Simulation summary

Within DFT (LDA), AgAuCuSn in P3m1 is found to have a density of states within about 0.2 eV of the Fermi energy of 0.395 states/eV per atom and an average electron speed at the Fermi level of 8.954 10⁵ m/s.

CoV$_{2}$ in Fm$\bar{3}$m was studied in DFT-PBEsol, where its density of states within about 0.2 eV of the Fermi energy equals 1.761 states/eV per atom and its average electron speed at the Fermi level equals 2.368 10⁵ m/s.

L12 Fe3Ga in Pm-3m was studied in DFT-PBE, where its density of states within about 0.2 eV of the Fermi energy equals 0.461 states/eV per atom, its average electron speed at the Fermi level equals 2.822 10⁵ m/s, its spin polarization ratio near the Fermi energy equals -39.59 %, its isotropic shear modulus μ (Hill approximation) equals 58.27 GPa, its E$_{VRH}$ equals 156.9 GPa and its elastic modulus C$_{11}$ equals 194.9 GPa.

Within DFT-PBEsol, tetragonal Mn$_{2}$Sb in P4/nmm (remark: not the ground state) is found to have a density of states within about 0.2 eV of the Fermi energy of 0.948 states/eV per atom, a spin polarization ratio near the Fermi energy of -44.35 % and a largest atomic spin magnetic moment of 3.175 Bohr magnetons. In the lab, it shows an ordered moment of 2.1 μB (Cu2Sb type, for Mn, Mn1 site, antiparallel to Mn2).

Within DFT-PBE, TiMoSe$_{2}$S$_{2}$ in P$\bar{6}$m2 is found to have a density of states within about 0.2 eV of the Fermi energy of 0.198 states/eV per atom.

SrSi in Cmcm was studied in DFT-PBE, where its density of states within about 0.2 eV of the Fermi energy equals 0.373 states/eV per atom and its average electron speed at the Fermi level equals 3.818 10⁵ m/s.

Within DFT-PBE, Rh$_{6}$PbGe in P$\bar{6}$m2 (under biaxial strain of +2.4% in the (0001) plane, other dimensions fixed) is found to have a density of states within about 0.2 eV of the Fermi energy of 0.912 states/eV per atom, a strain energy per atom of 21.02 meV/atom and an average in-plane stress (tensile positive) of 8.582 GPa.

TaPt$_{2}$S$_{6}$ in C2/m was studied in optB88-vdW, where its density of states within about 0.2 eV of the Fermi energy equals 0.526 states/eV per atom.

CaLu2ZrCu4 in R-3m (+1.5% uniaxial strain along [0001]) was studied in DFT-PBE, where its density of states within about 0.2 eV of the Fermi energy equals 0.758 states/eV per atom, its strain energy per atom equals 0.742 meV/atom and its uniaxial stress (tension positive) equals 0.967 GPa.

B2 WMo was studied in DFT-PBE, where its density of states within about 0.2 eV of the Fermi energy equals 0.525 states/eV per atom, its average electron speed at the Fermi level equals 6.207 10⁵ m/s and its energy relative to the Ama2 phase equals -91.15 meV/atom.

C11b NbSi2 in I4/mmm (+1% biaxial strain in the (001) plane, other dimensions held) was studied in DFT (LDA), where its density of states within about 0.2 eV of the Fermi energy equals 0.323 states/eV per atom, its average electron speed at the Fermi level equals 6.602 10⁵ m/s, its strain energy per atom equals 3.399 meV/atom and its average in-plane stress (tensile positive) equals 4.081 GPa.

Zr$_{4}$C$_{3}$N in R$\bar{3}$m was studied in vdW-DF2, where its density of states within about 0.2 eV of the Fermi energy equals 0.173 states/eV per atom.